Calculated properties

We ran PBEsol+DMFT on PbSn3In2Fe6 in Imm2, No. 44 (remark: not the ground state) and found that its calculated band gap is 0.00 eV. When SrAu3Zn2 in P6/mmm is calculated with HSE06, the density of states within about 0.4 eV of the Fermi level is 0.327 states/eV per atom. We ran PBEsol on ordered Hf0.8Ti0.2N in I4/m, No. 87 and found that its formation energy is -1.87 eV/atom. We ran LDA on CuYBC in P4/nmm, No. 129 and found that its bulk modulus is 160 GPa. We ran HSE06+D3(BJ) on stibnite antimony trisulfide and found that its calculated widest gap near the Fermi level is 1.894 eV and its calculated gap between filled and empty levels is 1.894 eV. When Sb2S3 (Pnma) is measured, the band gap is 1.72 eV (orthorhombic, 298 K, direct). When a neutral osmium-on-rubidium antisite in OsRb2F2Cl4 in C2/m, No. 12 (36 atoms per supercell) is calculated with PBEsol, the net spin moment of the cell is 7 μB and the largest spin moment on one atom is 1.026 μB. When the (100) surface of EuPtGe3 in I4mm (6.7 Å film) is calculated with HSE06 (remark: doubtful: it includes the strain energy of another functional's geometry), the surface energy is 0.83 J/m2. When calcium-site bismuth in orthorhombic calcium stannate (1 of 8 replaced) is calculated with PBEsol, the substitution energy is 5.44 eV. We ran HSE06 on the (100) face of IrFe2 in C2/m, No. 12 (4.2-Å-thick slab) (remark: doubtful: it includes the strain energy of another functional's geometry) and found that its surface energy is 2.60 J/m2. We ran PBEsol on a neutral missing strontium atom in NbScSr2O6 in C2/m, No. 12 (30 atoms per supercell) and found that its net spin moment of the cell is 1.998 μB and its largest spin moment on one atom is 0.209 μB. We ran PBEsol+DMFT on Cu2BaO3 in P2/m, No. 10 and found that its calculated band gap is 1.19 eV. We ran vdW-DF-cx on the (110) face of CuNi3 in P4/mmm, No. 123 (3.5-Å-thick slab) and found that its net magnetic moment is 0.50 μB/atom. When Al2Cu3Ag2 in P3m1, No. 156 is calculated with SCAN, the density of states within about 0.4 eV of the Fermi level is 0.225 states/eV per atom. When MgBa8 in I4/mmm, No. 139 is calculated with HSE06, the calculated band gap is 0.00 eV. When a neutral indium-on-zirconium antisite (site 2 of 2) in InZr3 in P6_3/mmc, No. 194 (Zr-rich environment, 32 atoms per supercell) is calculated with HSE06 (remark: doubtful: it includes the strain energy of another functional's geometry), the formation energy is 0.94 eV. We ran r²SCAN+rVV10 on ruthenium-site gold in RuLa3 in Pnma, No. 62 (1 of 8 replaced) and found that its density of states within about 0.4 eV of the Fermi level is 1.081 states/eV per atom.